* monoclinic In4O5Te (space group C2/m): r2SCAN cell volume per atom 17 Å3/atom
* orthorhombic AlMg2NO2 (space group Cmc21): PBE0 cell volume per atom 11 Å3/atom
* monoclinic cesium rubidium copper phosphide Cs3RbCu2P2 (space group Pm), -1.2% biaxial strain in the (100) plane: PBEsol cell volume per atom 30 Å3/atom
* orthorhombic Al2Ga3P3Sb2 (space group Imm2), -3% biaxial strain in the (001) plane: PBEsol cell volume per atom 23 Å3/atom